First-principles data

PbSe2 (I4/mcm, No. 140)
functional: N12
remark: without LO-TO splitting
highest zone-center phonon: 270 cm⁻¹

ordered Sn0.5Ge0.5 (Pmm2, No. 25)
functional: PBEsol
remark: without LO-TO splitting
highest zone-center phonon: 234 cm⁻¹

At4HgIn (I-4, No. 82)
functional: r2SCAN
remark: without LO-TO splitting
highest zone-center phonon: 110 cm⁻¹

ScIn2YN4 (R3m)
functional: MACE-MPA-0 (machine-learned potential)
remark: without LO-TO splitting
highest zone-center phonon: 528 cm⁻¹